{"compound": "AuPS2", "space_group": "Pm", "method": "hybrid DFT (HSE06)", "calculated minimum direct energy gap [eV]": 1.62, "calculated energy gap including spin-orbit interaction [eV]": 1.40, "calculated min. direct gap (incl. SOC) [eV]": 1.57}
{"compound": "Y2Te3", "space_group": "R-3", "method": "hybrid DFT (HSE06)", "calculated minimum direct energy gap [eV]": 1.84, "calculated energy gap including spin-orbit interaction [eV]": 1.27, "calculated min. direct gap (incl. SOC) [eV]": 1.52}